Simulation summary

We ran TASK on an extra hydrogen atom in an interstitial position near the boundary between Al₂O₃ (amorphous) and MoS₂ (monolayer) (distance to interface 1 = 6.5 Å, in a-Al₂O₃, CN(O) = 1 at q = +1, CN(Al) = 2 at q = -1) (remark: one site in one model; shallow levels aren't counted) and found that its stable charge state across the band gap of monolayer MoS₂ is 1 e.